| formula | space group | system | method | result | experiment |
|---|---|---|---|---|---|
| vanadium trifluoride (VF₃) | Pnma | - | r²SCAN+U | density 3.49 g/cm³; energy above competing phases -126 meV/atom | VF3 (R-3c): density 3.363 g/cm³ (292 K) |
| Hf₈Pd₁₁ | P4/mmm | - | r2SCAN meta-GGA | density 12.56 g/cm³; energy above competing phases 78 meV/atom; cohesive energy 5.73 eV/atom; states at Fermi level 0.50 per eV per atom | - |
| Rb₃La₂H₆ | P3̄m1 | - | DFT (PBE) | density 3.33 g/cm³; energy above competing phases 130 meV/atom; cohesive energy 2.50 eV/atom; states at Fermi level 0.28 per eV per atom | - |
| K₃Cu₂V₃F₂₂ | P1̄ | - | r²SCAN+U+rVV10 | density 3.36 g/cm³; energy above competing phases 45 meV/atom | - |
| Bi₂RhTe₃Cl₃ | P31m | - | r²SCAN+rVV10 | density 6.10 g/cm³; energy above competing phases 111 meV/atom; cohesive energy 3.14 eV/atom | - |
| Mn₂Fe₈C | Cmmm | - | r2SCAN meta-GGA | density 7.45 g/cm³; energy above competing phases 80 meV/atom; cohesive energy 4.61 eV/atom; states at Fermi level 0.77 per eV per atom | - |
| BaAg₂TiSe₄ | I222 | - | r2SCAN meta-GGA | density 5.46 g/cm³; cohesive energy 3.96 eV/atom | - |
| lautite (CuAsS) | - | - | r2SCAN meta-GGA | density 4.90 g/cm³; energy above competing phases -24 meV/atom; cohesive energy 3.48 eV/atom | CuAsS (lautite, Pna21): density 4.818 g/cm³ (calculated from X-ray cell) |
| Sr₂TaMoO₆ | I4/m | - | r2SCAN meta-GGA | density 6.99 g/cm³; cohesive energy 6.40 eV/atom | - |
| FeRuP | Pnma | no spin | r2SCAN meta-GGA | density 9.07 g/cm³; cohesive energy 5.11 eV/atom; states at Fermi level 1.40 per eV per atom | - |
| Li3MnN2 | Pn-3m | - | r2SCAN meta-GGA | density 3.18 g/cm³; energy above competing phases 134 meV/atom; cohesive energy 3.43 eV/atom; states at Fermi level 0.16 per eV per atom | Li3MnN2 (cubic, CaF2-type superstructure): density 3.07 g/cm³ (X-ray diffraction) |
| HfRhPb | F4̄3m | - | r2SCAN meta-GGA | density 12.48 g/cm³; energy above competing phases 145 meV/atom; cohesive energy 5.36 eV/atom; states at Fermi level 1.10 per eV per atom | - |